| Formula | Symmetry | Theory | Atomic volume [A^3/atom] |
|---|---|---|---|
| Ce<sub>4</sub>PdTl<sub>12</sub> | Im-3m, #229 | DFT (r2SCAN) | 27.1 |